Calculated properties

With r²SCAN, we obtain for tetragonal Gd2MgSi2 (space group P4/mbm) a density of 5.88 g cm⁻³, an E_hull (compound itself excluded from the hull) of -56 meV per atom, an energy of cohesion of 4.55 eV atom⁻¹ and a DOS at EF of 0.29 per eV per atom.